DFT results

According to r2SCAN ΔSCF on r2SCAN+rVV10 geometries, a C atom (in C2H6N; bonded to 3 H and N; one of 2 alike) of the adsorbed product of the step Ti(NMe2)4 → Ti(NMe2)3* + NMe2* on pristine copper (111) substrate (surface concentration Γ = 1.14 nm⁻²) (remark: not checked against measurements; the product may have lower forms) has a core-level C 1s binding-energy shift (relative to C bonded to 3 H and N in gaseous Ti(NMe2)4, a mean over 8 such atoms, after adding the adsorbate-free surface's work function) of -0.83 eV, an initial-state part of the C 1s shift (relative to C bonded to 3 H and N in gaseous Ti(NMe2)4, a mean over 8 such atoms, after adding the adsorbate-free surface's work function) of 1.40 eV and a final-state (screening) part of the C 1s shift (relative to C bonded to 3 H and N in gaseous Ti(NMe2)4, a mean over 8 such atoms, after adding the adsorbate-free surface's work function) of -2.23 eV.